Crystal  Space group  Theory  Net moment [μB/atom]
AlInO6Te  #102  r2SCAN  0.00
double perovskite Ba2MoNiO6  -  PBE  0.00
LiIrS2  Pnma  r²SCAN+rVV10  0.00
RuRh2Pd5  R-3m  PBE  0.00